DFT results

compound & space group & functional & result \\
\hline
Mn$_2$RhSi & No. 119 & DFT-r2SCAN & ρλ along the worst axis 23.7 ×10⁻¹⁶ Ω m² \\
SrZnAl2 & Cmcm & DFT-r2SCAN & ρλ along the worst axis 23.6 ×10⁻¹⁶ Ω m² \\
NiRu2Pt & Pmma & DFT-r2SCAN & ρλ along the worst axis 16.5 ×10⁻¹⁶ Ω m² \\
ScNi$_2$Au & No. 123 & DFT-r2SCAN & ρλ along the worst axis 58.6 ×10⁻¹⁶ Ω m² \\
Mg3Au3Ga2 & C2/m & DFT-r2SCAN & ρλ along the worst axis 11.4 ×10⁻¹⁶ Ω m² \\
Ag$_6$Au$_5$Sn & No. 71 & DFT-r2SCAN & ρλ along the worst axis 15.0 ×10⁻¹⁶ Ω m² \\
AgMg$_5$S$_6$ & No. 12 & DFT-r2SCAN & ρλ along the worst axis 148 ×10⁻¹⁶ Ω m² \\
ZrVAl & No. 99 & DFT-r2SCAN & ρλ along the worst axis 47.2 ×10⁻¹⁶ Ω m²; current spin polarization 9 % \\
CaLa$_3$Cu$_2$ & No. 26 & DFT-r2SCAN & ρλ along the worst axis 31.1 ×10⁻¹⁶ Ω m² \\
BaAuAlSn$_2$ & No. 107 & DFT-r2SCAN & ρλ along the worst axis 29.2 ×10⁻¹⁶ Ω m² \\
La$_3$MgCu$_3$ & No. 63 & DFT-r2SCAN & ρλ along the worst axis 27.3 ×10⁻¹⁶ Ω m² \\
Ce2Ni5Zn2 & R-3m & DFT-r2SCAN & ρλ along the worst axis 26.6 ×10⁻¹⁶ Ω m²; current spin polarization -41 % \\